First-principles data

Mo3 Nb1 Se4 Te4 in P3m1, #156
functional: r2SCAN+rVV10
remark: doubtful: it includes the strain energy of another functional's geometry
energy of formation: -0.54 eV/atom